{"formula": "*HF → *F + *H on TiSi2(021) (C49 phase, Si-terminated, a < c < b)", "xc": "optB88-vdW//rev-vdW-DF2", "remark": "not checked against measurements", "energy change of the surface reaction, each species adsorbed on its own [eV]": -1.52}
{"formula": "the reaction HCOOH* + F* → HCOO* + HF* on Mo(110) precovered with 7.1 F per nm²", "case": "1.12 nm² cell", "xc": "r²SCAN+rVV10//rev-vdW-DF2", "remark": "not checked against measurements; the layer rearranges into a higher form than its reference, and a lower one may exist; an adsorbed state may be short-lived", "energy change of the surface reaction, each species adsorbed on its own [eV]": 0.38}
{"formula": "bare Ru(0001) surface", "case": "reaction Ru(chd)(CO)3 → C9H7O3Ru* + H* (by C-H scission; Ru(chd)(CO)3 = tricarbonyl(1,3-cyclohexadiene)ruthenium) at a full inhibitor layer of (dimethylamino)trimethylsilane (bound by SiMe3(NMe2) → SiC5H14N* + ½ H2; 1.9 per nm²), 1.57 nm² periodic slab model", "xc": "r²SCAN+rVV10", "remark": "not checked against measurements; the inhibitors move aside, over an unknown barrier", "reaction energy with the products still adsorbed, referenced to the separated reactants [eV]": -2.52}
{"formula": "a-SiO2 slab with 4.1 surface OH per nm²", "case": "reaction O-H* + Hf(OiPr)4 → O-Hf(OiPr)3* + iPrOH (Hf(OiPr)4 = tetraisopropoxohafnium) at a full inhibitor layer of acetic acid (bound by AcOH + OH* → C2H3O2* + H2O; 3.4 per nm²), less one molecule per cell,, 1.45 nm² periodic slab model", "xc": "HSE06-D3(BJ)//r²SCAN+rVV10", "remark": "not checked against measurements; one patch of a glass that a learned potential made; the separated products may be too high; the slab has a lower form", "overall reaction energy, separated reactants to separated products [eV]": -0.99}